tetragonal Y2NiSb4 (P-4m2) was studied in r2SCAN+rVV10 (remark: metallic, and in good metals electrons carry most of the heat), where its Pugh's ductility index (B/G) equals 1.99, its vl equals 4.32 km s⁻¹, its speed of sound (transverse waves) equals 2.37 km s⁻¹, its Debye velocity equals 2.64 km s⁻¹, its characteristic Debye temperature Θ equals 270 K and its minimum lattice thermal conductivity equals 0.60 W/m-K.

tetragonal ordered YGa2.5Al0.5 (I4/mmm) was studied in r2SCAN (remark: metallic, and in good metals electrons carry most of the heat), where its Pugh's ductility index (B/G) equals 1.57, its vl equals 4.76 km s⁻¹, its speed of sound (transverse waves) equals 2.79 km s⁻¹, its Debye velocity equals 3.10 km s⁻¹, its characteristic Debye temperature Θ equals 345 K and its minimum lattice thermal conductivity equals 0.81 W/m-K.

Within r2SCAN, tetragonal ZrMnPt2 (I-4m2) (remark: metallic, and in good metals electrons carry most of the heat) is found to have a Pugh's ductility index (B/G) of 2.59, a vl of 4.52 km s⁻¹, a speed of sound (transverse waves) of 2.28 km s⁻¹, a Debye velocity of 2.56 km s⁻¹, a characteristic Debye temperature Θ of 300 K and a minimum lattice thermal conductivity of 0.78 W/m-K.

Within r2SCAN+rVV10, triclinic CH6CaN2O10Re2 (P-1) is found to have a Pugh's ductility index (B/G) of 2.29, a vl of 2.96 km s⁻¹, a speed of sound (transverse waves) of 1.56 km s⁻¹, a Debye velocity of 1.74 km s⁻¹, a characteristic Debye temperature Θ of 228 K and a minimum lattice thermal conductivity of 0.65 W/m-K.

Within r2SCAN, hexagonal Ti3FePd2Al3 (P-62m) (remark: metallic, and in good metals electrons carry most of the heat) is found to have a Pugh's ductility index (B/G) of 2.19, a vl of 6.11 km s⁻¹, a speed of sound (transverse waves) of 3.26 km s⁻¹, a Debye velocity of 3.64 km s⁻¹, a characteristic Debye temperature Θ of 439 K and a minimum lattice thermal conductivity of 1.2 W/m-K.

tetragonal YPt2Au (P4/mmm) was studied in r2SCAN (remark: metallic, and in good metals electrons carry most of the heat), where its Pugh's ductility index (B/G) equals 3.07, its vl equals 3.88 km s⁻¹, its speed of sound (transverse waves) equals 1.85 km s⁻¹, its Debye velocity equals 2.08 km s⁻¹, its characteristic Debye temperature Θ equals 237 K and its minimum lattice thermal conductivity equals 0.62 W/m-K.

Mg4MnS5 (C2/m) was studied in r2SCAN, where its Pugh's ductility index (B/G) equals 1.47, its vl equals 7.23 km s⁻¹, its speed of sound (transverse waves) equals 4.32 km s⁻¹, its Debye velocity equals 4.78 km s⁻¹, its characteristic Debye temperature Θ equals 547 K and its minimum lattice thermal conductivity equals 1.3 W/m-K.

Within r2SCAN, rhombohedral Sc4CoRh2Zn (R-3m) (remark: metallic, and in good metals electrons carry most of the heat) is found to have a Pugh's ductility index (B/G) of 2.28, a vl of 5.40 km s⁻¹, a speed of sound (transverse waves) of 2.84 km s⁻¹, a Debye velocity of 3.18 km s⁻¹, a characteristic Debye temperature Θ of 369 K and a minimum lattice thermal conductivity of 0.94 W/m-K.

CaYAuIn (P4mm) was studied in r2SCAN (remark: metallic, and in good metals electrons carry most of the heat), where its Pugh's ductility index (B/G) equals 1.93, its vl equals 3.63 km s⁻¹, its speed of sound (transverse waves) equals 2.01 km s⁻¹, its Debye velocity equals 2.24 km s⁻¹, its characteristic Debye temperature Θ equals 226 K and its minimum lattice thermal conductivity equals 0.49 W/m-K.

Within r2SCAN+rVV10, Zn5In2Te8 (I-4m2) is found to have a Pugh's ductility index (B/G) of 1.97, a vl of 3.49 km s⁻¹, a speed of sound (transverse waves) of 1.92 km s⁻¹, a Debye velocity of 2.14 km s⁻¹, a characteristic Debye temperature Θ of 204 K and a minimum lattice thermal conductivity of 0.42 W/m-K.

Within r2SCAN, tetragonal SrIr2As2 (I4/mmm) (remark: metallic, and in good metals electrons carry most of the heat) is found to have a Pugh's ductility index (B/G) of 3.28, a vl of 3.68 km s⁻¹, a speed of sound (transverse waves) of 1.71 km s⁻¹, a Debye velocity of 1.93 km s⁻¹, a characteristic Debye temperature Θ of 211 K and a minimum lattice thermal conductivity of 0.53 W/m-K.

Within r2SCAN, tetragonal Sc2Ti2Sb2N (I4/mmm) (remark: metallic, and in good metals electrons carry most of the heat) is found to have a Pugh's ductility index (B/G) of 1.90, a vl of 5.49 km s⁻¹, a speed of sound (transverse waves) of 3.06 km s⁻¹, a Debye velocity of 3.40 km s⁻¹, a characteristic Debye temperature Θ of 384 K and a minimum lattice thermal conductivity of 0.93 W/m-K.

Within r2SCAN, Pd5As (C2/m) (remark: metallic, and in good metals electrons carry most of the heat) is found to have a Pugh's ductility index (B/G) of 3.63, a vl of 4.52 km s⁻¹, a speed of sound (transverse waves) of 2.03 km s⁻¹, a Debye velocity of 2.29 km s⁻¹, a characteristic Debye temperature Θ of 275 K and a minimum lattice thermal conductivity of 0.78 W/m-K.

WMo3Se4S4 (P3m1) was studied in r2SCAN+rVV10, where its Pugh's ductility index (B/G) equals 1.43, its vl equals 4.01 km s⁻¹, its speed of sound (transverse waves) equals 2.41 km s⁻¹, its Debye velocity equals 2.67 km s⁻¹, its characteristic Debye temperature Θ equals 296 K and its minimum lattice thermal conductivity equals 0.68 W/m-K.

Within r2SCAN+rVV10, triclinic C5H7N3OS2 (P-1) is found to have a Pugh's ductility index (B/G) of 1.90, a vl of 3.94 km s⁻¹, a speed of sound (transverse waves) of 2.19 km s⁻¹, a Debye velocity of 2.44 km s⁻¹, a characteristic Debye temperature Θ of 335 K and a minimum lattice thermal conductivity of 0.98 W/m-K.

cubic Mg2FeH6 (Fm-3m) was studied in r2SCAN, where its Pugh's ductility index (B/G) equals 1.27, its vl equals 7.82 km s⁻¹, its speed of sound (transverse waves) equals 4.85 km s⁻¹, its Debye velocity equals 5.34 km s⁻¹, its characteristic Debye temperature Θ equals 826 K and its minimum lattice thermal conductivity equals 2.6 W/m-K.